NbV₃Ni₈ (space group Immm, No. 71), biaxial ε∥ = -0.5%, (001) plane
functional: CHGNet 0.3.0 (machine-learned potential)
elastic strain energy: 0.650 meV/atom
mean in-plane stress (negative in compression): -1.750 GPa